Task: estimate the B3LYP-D4/C-PCM with no outer waters result for [RuO₄]⁻(aq) (tetrahedral, doublet).
Answer: zero-point energy correction 28.2 kJ mol⁻¹, harmonic vibrational frequency for symmetric stretching of the bonds to ruthenium 905 1/cm and coordination number of ruthenium 4

Task: estimate the B3LYP-D4/C-PCM with no outer waters result for [AuCl₄]⁻(aq) (square planar, singlet).
Answer: zero-point energy correction 11.7 kJ mol⁻¹, harmonic vibrational frequency for symmetric stretching of the bonds to gold 321 1/cm and coordination number of gold 4

Task: estimate the B3LYP-D4/C-PCM with no outer waters result for [GaCl₅]2- (solvent: water) (trigonal bipyramidal, singlet).
Answer: zero-point energy correction 13.0 kJ mol⁻¹, harmonic vibrational frequency for symmetric stretching of the bonds to gallium 284 1/cm and coordination number of gallium 5

Q: What does B3LYP-D4/C-PCM with no outer waters give for [GaF₅]2- (solvent: water) (trigonal bipyramidal, singlet)?
A: The zero-point energy correction is 22.7 kJ mol⁻¹ and the coordination number of gallium is 5.

Q: What does B3LYP-D4/C-PCM with no outer waters give for [MoO₃(C₆H₄O₂)]2- (solvent: water) (distorted trigonal bipyramidal, singlet, ligand bound by 2 phenolic O; ligand, in any protonation state: catecholate)?
A: The zero-point energy correction is 250.1 kJ mol⁻¹ and the coordination number of molybdenum is 5.

Task: estimate the B3LYP-D4/C-PCM with no outer waters result for aqueous [RuF6]³⁻ (octahedral, doublet).
Answer: zero-point energy correction 24.2 kJ mol⁻¹, harmonic vibrational frequency for symmetric stretching of the bonds to ruthenium 474 1/cm and coordination number of ruthenium 6